DFT-r2SCAN predicts that an O atom (bonded to 2 In and 2 Ga; 3.60 Å from the defect) at interstitial H (charge -1; as H on metal; nearest metals Zn at 1.7 Å, In at 2.1 Å, Zn at 2.9 Å, Ga at 3.0 Å and In at 3.2 Å) in a-InGaZnO4 (remark: such values missed their lab check; a learned potential made the glass; usually not the lowest form at this charge; includes a lasting rearrangement of the glass) has a C_Q(¹⁷O) of -2.65 MHz and a quadrupolar asymmetry of 0.45.